Simulation summary

BrCsI₂Sn perovskite (space group P4/mmm); r2SCAN; enthalpy of formation -1.3 eV atom⁻¹
FeCoPt (space group I4mm); PBEsol; enthalpy of formation -0.1 eV atom⁻¹